Simulation summary

AlN, yttrium–hydrogen defect pair (Y$_\text{Al}$–H$_\text{i}$), net charge +1 e by r2SCAN (remark: such values missed their lab check) -> initial-state N 1s binding-energy shift from the perfect crystal (mean over 2 atoms 3.3 Å from the defect's centre) 0.56 eV
h-BN, silicon–vacancy defect pair (Si$_\text{B}$–V$_\text{B}$), using measured cell parameters, net charge -2 by r2SCAN (remark: such values missed their lab check) -> initial-state N 1s binding-energy shift from the perfect crystal (one atom 0.8 Å from the defect's centre) -2.61 eV, initial-state N 1s binding-energy shift from the perfect crystal (one atom 2.3 Å from the defect's centre) -4.43 eV, initial-state N 1s binding-energy shift from the perfect crystal (one atom 2.4 Å from the defect's centre) -1.73 eV, initial-state N 1s binding-energy shift from the perfect crystal (one atom 2.6 Å from the defect's centre) -1.24 eV, initial-state N 1s binding-energy shift from the perfect crystal (one atom 2.7 Å from the defect's centre) -0.31 eV, initial-state N 1s binding-energy shift from the perfect crystal (one atom 2.8 Å from the defect's centre, the lower in value of 2 sorts there) -1.57 eV
GaN, rhodium on the gallium site (Rh$_\text{Ga}$), net charge +2 e by r2SCAN (remark: such values missed their lab check) -> initial-state N 1s binding-energy shift from the perfect crystal (mean over 3 atoms 1.9 Å from the defect's centre) 2.14 eV, initial-state N 1s binding-energy shift from the perfect crystal (one atom 2.0 Å from the defect's centre) 2.05 eV, initial-state N 1s binding-energy shift from the perfect crystal (one atom 3.2 Å from the defect's centre) 0.87 eV